DFT results

## stannite SnHgCu2Se4 (I-42m)
DFT (r2SCAN) results
unit-cell edge length a: 5.870 Å
lattice parameter c: 11.47 Å
experiment: a = 5.818, c = 11.48 Å (stannite, 300 K)

## Y6PdCu5 (Cmmm), (010) surface, 21.8 Å film
hybrid DFT (HSE06) results
vacuum work function: 3.2 eV

## orthorhombic Cu2GeS2Te (Imm2), P(S), 1 in 10
PET-OMAD-S (machine-learned potential) results
substitutional energy: 0.8 eV

## monoclinic GaAlS2Se (Cc)
DFT (PBEsol) results
heat of formation: -0.8 eV atom⁻¹

## Nb2C (P-3m1), Cd substituting for Nb, 1 in 18
hybrid DFT (HSE06) results
substitutional energy: 3.2 eV

## wurtzite MgS (P63mc), (11-20) surface, 18.1 Å film
TASK results
IP: 6.9 eV

## tetragonal Zn2NiSc3 (P4/mmm), (110)-oriented surface, 9.1 Å film
SevenNet-l3i5 (machine-learned potential) results
γ_surf: 0.8 J/m²

## cubic TiF2 (titanium difluoride) (Fm-3m)
hybrid DFT (HSE06) results
computed VBM–CBM gap: 2.8 eV

## Bi2AsTe (R-3m), (10-10) surface, 6.5 Å film
DFT (r2SCAN) results
mean NN distance: 2.891 Å
separation of the film's two opposite outermost atomic planes: 6.456 Å
closest atom–atom distance: 2.710 Å

## monoclinic Ga3Co7 (C2/m)
optPBE-vdW results
remark: doubtful: it includes the strain energy of another functional's geometry
heat of formation: -0.1 eV atom⁻¹

## cinnabar-type mercury selenide
DFT-LDA results
computed width of the largest electronic gap close to EF: 0.788 eV
computed highest occupied to lowest unoccupied eigenvalue gap: 0.788 eV
experiment: HgSe (F-43m): band gap 0.0 eV (zero-gap material)

## WSeTe, two-dimensional crystal
DFT (PBEsol) results
vacuum work function: 4.5 eV

## Y3PdAl5 (P-62m), (10-10) surface, 12.1 Å film
r²SCAN+SOC results
γ_surf: 1.5 J/m²

## PdCu2Au2 (C2/m)
EAM (force field) results
G_VRH: 35.23 GPa
Hill-averaged Young's modulus: 97.91 GPa
highest Γ-point phonon frequency of the simulation cell: 183.6 1/cm
energy of mixing ΔE_mix (reference states: PdCu4 and PdAu4, both in space group I4/m): -84.66 meV per atom
ν (Hill average): 0.390
aggregate compressional wave velocity VP: 3.692 km/s

## WInO4 (C2/m)
PET-OMat-S (machine-learned potential) results
remark: doubtful: it relaxed to a cell whose proportions differ from the given one's by over 8%
bulk modulus K: 182 GPa

## Sc4C2Bi (R-3m)
r²SCAN+SOC results
DOS within ~0.4 eV of EF: 0.562 states/eV per atom

## monoclinic Pt5PdB4 (C2)
MS-B86bl results
volume: 12 Å³/atom

## orthorhombic Sr3SiS (Imma)
DFT (r2SCAN) results
θD^el: 222.6 K

## rhombohedral AlAu2Ca (R-3m), (11-20)-oriented surface, 4.5 Å film
HSEsol results
computed VBM–CBM gap: 0.0 eV

## orthorhombic CoHf3Ge2 (Pnma), (001)-oriented surface, 5.1 Å film
hybrid DFT (HSE06) results
remark: doubtful: it includes the strain energy of another functional's geometry
γ_surf: 1.9 J/m²

## cubic BNbO4 (F-43m)
DFT (PBEsol) results
heat of formation: -2.5 eV atom⁻¹

## orthorhombic InAg2 (Pnma)
HISS results
computed VBM–CBM gap: 0.0 eV

## cubic PdRh7 (Fm-3m), In(Pd), 1 in 4
DFT (PBEsol) results
DOS within ~0.4 eV of EF: 1.447 states/eV per atom

## hexagonal Al3ZnNb2 (P63/mmc)
PET-MAD-S 1.6 (machine-learned potential) results
G_VRH: 98.94 GPa
Hill-averaged Young's modulus: 240.4 GPa
elastic modulus C11: 270.7 GPa
elastic modulus C12: 60.38 GPa
elastic modulus C13: 78.14 GPa
elastic modulus C33: 291.8 GPa